{"compound": "Ca₂RuSi₂", "space_group": "C2/m", "system": "(010) surface plane, 6.4 Å thick", "method": "GGA-PBEsol", "surface energy [J/m²]": 1.35}
{"compound": "CdZnSeTe", "space_group": "I212121", "system": "neutral Te vacancy (site 2 of 2), 32-atom cell", "method": "r²SCAN", "theoretical widest gap near the Fermi level [eV]": 1.475, "theoretical gap between filled and empty levels [eV]": 1.475}
{"compound": "FeAsSe", "space_group": "P2₁/c", "method": "HLE16", "theoretical band gap [eV]": 0.33, "measured": "band gap = 0.6 eV (arsenopyrite type, ceramic, thermal gap, from resistivity at 600-900 K, resistivity vs temperature)"}
{"compound": "delta-Pd2Al3", "space_group": "P-3m1", "system": "Ge substituting for Al (11-fold site), 1 in 27", "method": "rev-vdW-DF2", "density of states within about 0.4 eV of the Fermi level [states/eV per atom]": 0.238}
{"compound": "In₂Sb₂S₃Te₃", "space_group": "R3m", "system": "Br_S (site 3 of 3), substituted fraction x = 1/12", "method": "SevenNet-l3i5+D3(BJ) (machine-learned potential)", "substitution energy [eV]": -0.50}
{"compound": "Co₅NiAl₆", "space_group": "P2/m", "system": "(100) surface plane, 18.0 Å thick", "method": "optB88-vdW", "density of states within about 0.2 eV of the Fermi level [states/eV per atom]": 0.544}
{"compound": "Sc₃Se₂S", "space_group": "Immm", "system": "(001) surface plane, 11.4 Å thick", "method": "DFT-LDA", "density of states within about 0.2 eV of the Fermi level [states/eV per atom]": 0.524}
{"compound": "Ta4AlSi", "space_group": "I422", "system": "(100) surface, 9.3 Å film", "method": "MACE-MPA-0 (machine-learned potential)", "surface energy [J/m²]": 2.52}
{"compound": "AuGaSe₂", "space_group": "Pna2₁", "method": "DFT-LDA", "theoretical band gap [eV]": 1.03}
{"compound": "ZrTiN", "space_group": "Pmn2₁", "system": "C_N, substituted fraction x = 1/8", "method": "r²SCAN", "density of states within about 0.4 eV of the Fermi level [states/eV per atom]": 0.506}
{"compound": "LaGeI", "space_group": "P-3m1", "system": "neutral Ge interstitial, 24-atom cell, from the pure elements", "method": "rVV10", "formation energy [eV]": 2.14}
{"compound": "TiMo₇", "space_group": "P4/mmm", "system": "neutral Mo_Ti, 32-atom supercell, Ti-rich conditions", "method": "GGA-PBEsol", "formation energy [eV]": 0.66}
{"compound": "Au4CuInSn6", "space_group": "R3", "system": "neutral Au vacancy (site 4 of 4), 24-atom cell, from the pure elements", "method": "r2SCAN+SOC", "remark": "doubtful: it includes the strain energy of another functional's geometry", "formation energy [eV]": 0.69}
{"compound": "HgZn₅Se₃Te₃", "space_group": "P3m1", "system": "S_Se (site 2 of 3), substituted fraction x = 1/12", "method": "PET-MAD-S 1.6 (machine-learned potential)", "substitution energy [eV]": -0.05}
{"compound": "L12 MnPt₃", "system": "(311) surface plane, 7.0 Å thick", "method": "r²SCAN", "work function [eV]": 5.00}
{"compound": "SiGe", "space_group": "R3", "system": "Mg_Si (site 3 of 4), substituted fraction x = 1/24", "method": "r²SCAN", "substitution energy [eV]": 1.66}